LaScAl2O6 (P4/mmm) (+1.5% shear deformation between [100] and [001]) was studied in mBJ, where its computed minimum direct energy gap equals 2.798 eV. C8H8BrNO2 (P2_1) (+4.5% shear deformation between [100] and [010]) was studied in DFT (r2SCAN), where its computed minimum direct energy gap equals 2.824 eV. Within vdW-DF3-opt1, LiCdI3 (C2/m) is found to have a computed minimum direct energy gap of 2.376 eV. Within DFT (PBEsol), Ca3HfZrO7 (I4mm) (on the lattice of Ca3HfTiO7) is found to have a computed minimum direct energy gap of 3.417 eV. CdZn4SeTe4 (Cm) was studied in GLLB-SC, where its computed minimum direct energy gap equals 0.881 eV. Within r2SCAN+D3(BJ)+SOC, Si2H6Cl5SeTa (Cmc2_1) is found to have a computed minimum direct energy gap of 2.844 eV. Within HSE06+D3(BJ), HfSn4S8Se2 (C2/m) ((001) biaxial strain, ε∥ = +3%, ε⊥ = 0) is found to have a computed minimum direct energy gap of 1.733 eV. SnZrO3 (P4mm) was studied in rSCAN, where its computed minimum direct energy gap equals 2.399 eV.